formula; space group; theory; remark; TiRhSb–TiIrSb mixing energy (F-43m endmembers as reference) [meV atom⁻¹]
Ti4IrRh3Sb4; P-43m; HSE06; doubtful: it includes the strain energy of another functional's geometry; 0.104